Computed values

When Zn on Ga's site next to a vacancy of As in zinc-blende GaAs in F-43m (charge +1, spin 1/2, about Cs symmetry, nucleus: As with 4 Ga at 2.45 to 2.47 Å, 2.46 Å from the atom with the most spin, mean of 2 alike) is calculated with r2SCAN on HSE06 geometries (remark: this charge is never the stable one), the ⁷⁵As NQCC is 28.9 MHz and the Voronoi atomic spin population ρ is 0.038 electrons.